DFT results

Task: estimate the PBE result for Cd6SeTe5 (P3m1).
Answer: hole effective mass (harmonic mean over directions) 0.166 m_0

Task: estimate the PBEsol result for Ni3Au (R-3m) (+0.75% shear strain between [1-100] and [11-20]).
Answer: magnetic moment 0.43 Bohr magnetons per atom
In the lab, unstrained Ni0.75Au0.25 (alloy, Fm-3m) shows a saturation moment per atom of 0.32 μB (quenched solid solution, from saturation magnetisation extrapolated to 0 K).

Task: estimate the PBEsol result for WRe (Cmmm) (+2% biaxial strain in the (100) plane, other dimensions held).
Answer: average DOS within approximately ±0.2 eV of the Fermi level 0.872 states/eV per atom, avg. Fermi velocity vF 6.548 10⁵ m/s, energy relative to the unstrained structure 28.50 meV atom⁻¹ and average in-plane normal stress (+ tensile, − compressive) 14.23 GPa

Task: estimate the PBEsol result for Hf2Sn2S7Se (Cm) (-1% biaxial strain in the (001) plane).
Answer: a-axis length 12.58 angstrom, unit-cell edge length b 7.178 angstrom, length of lattice vector c 7.287 angstrom, density 5.465 g cm⁻³, average distance from each atom to its closest neighbor 2.533 angstrom and shortest Se–neighbor distance in the first coordination shell 2.669 angstrom